Computed values

a C dangling bond (backed by three Si, a C adatom over a second-layer C) near the interface of nitrided SiO2 on the polar faces of 4H-SiC, 0.5 Å into the amorphous SiO2 from interface 1, the Si face, (0001), of 4H-SiC against nitrided SiO2, total charge 0, reaction: C-H → bare C + H in a nearby bond by r2SCAN + harmonic transition-state theory (remark: one path at one site in one model; more than one step, with one saddle converged; a lower spin state wasn't relaxed; only H's modes are counted; no tunnelling; the same calculation in HSE06 missed its lab check) -> kH/kD for the forward reaction at 125 °C 3.4, kH/kD for the forward reaction at 400 °C 2.2
oxygen vacancy near the interface of germanium (001) with GeO2, 1.9 Å into the amorphous GeO2 from interface 1, total charge +1, reaction: Ge-H-Ge → Ge-Ge + H on a nearby anion by r2SCAN + harmonic transition-state theory (remark: one path at one site in one model; only H's modes are counted; no tunnelling; not checked against measurements) -> kH/kD for the forward reaction at 125 °C 1.9, kH/kD for the forward reaction at 400 °C 1.6
host Si-O bond close to the interface of an amorphous La2O3 film on amorphous SiO2, 2.7 Å into the amorphous SiO2 from interface 1, total charge 0, reaction: Si-O + NH3 → Si-NH2 + H-O by r2SCAN + harmonic transition-state theory (remark: one path at one site in one model; only H's modes are counted; no tunnelling; not checked against measurements) -> kH/kD for the forward reaction at 125 °C 4.0, kH/kD for the forward reaction at 400 °C 2.4, reverse H/D kinetic isotope effect at 125 °C 3.0, reverse H/D kinetic isotope effect at 400 °C 2.1
silicon dangling bond back-bonded to three oxygen atoms near the interface of SiO2 with Si(110), 4.3 Å into the amorphous SiO2 from interface 2, total charge 0, reaction: Si-H + HF → Si-F + H2 by r2SCAN + harmonic transition-state theory (remark: one path at one site in one model; the reactants have a lower arrangement; only H's modes are counted; no tunnelling; not checked against measurements) -> kH/kD for the forward reaction at 125 °C 3.6, kH/kD for the forward reaction at 400 °C 2.4